DFT results

harmonic transition-state theory on r²SCAN+rVV10//rev-vdW-DF2 run on NH3* dissociation to NH2* and H* on the PhEt-covered Ru(10-15) surface (1.8 PhEt/nm²), 1.69 nm² cell, PhEt: ethylbenzene (remark: the same calculation in rev-vdW-DF2 missed its lab check on clean surfaces' barriers; any barrier to entering the layer is left out) finished: base-10 logarithm of the reaction probability per incident gas molecule at 300 °C, if not blocked by the layer = -1.4